Simulation summary

| formula | space group | system | method | remark | per-area ballistic conductance ratio (G/A)/(G/A)_bulk | σ/σ_bulk (same constant τ) |
|---|---|---|---|---|---|---|
| cubic nickel disilicide (NiSi2) | Fm-3m | freestanding 1.55-nm-thick (111)-oriented thin film, 15 atomic layers thick, terminated on each side by Si 0.78 Å above the next Ni plane before relaxation, current in the [1-21] direction at 300 K | RPBE on rescaled r2SCAN geometries | not checked against measurements | 0.886 | 0.788 |